monoclinic Ca2FeIn2O6 (calcium iron indium oxide) (C2/m, no. 12) / PBE+U / magnetic moment per atom 0.00 μB/atom
orthorhombic YSc2Ga2N5 (yttrium scandium gallium nitride) (Imm2, no. 44), -1.6% strain applied along the [001] axis / PET-OMAD-S+D3(BJ) (machine-learned potential) / V/N 10.9 A^3/atom